compound & case & functional & remark & log10 of the equilibrium fractional coverage by the intact molecule, ignoring reactions (250 °C) \\
\hline
amorphous SiO2 film surface with an areal OH density of 4.1/nm² & (2,4-dimethylpentadienyl)(ethylcyclopentadienyl)ruthenium adsorbed on a full inhibitor layer of bis(dimethylamino)dimethylsilane (bound by SiMe2(NMe2)2 + H* → SiC4H12N* + C2H7N; 2.1 per nm²), 10 Pa gas pressure, 1.45 nm² cell & transition-state theory on rev-vdW-DF2//r2SCAN+rVV10 & not checked against measurements; one patch of a glass that a learned potential made; the slab has a lower form; with estimated vibrations & -8.5 \\